Calculated properties

compound	symmetry	system	method	surface energy [J/m²]
Ca2NCl(11-20)	P-3m1, #164	7.2 Å slab	PET-MAD-S 1.6+D3(BJ) (machine-learned potential)	1.08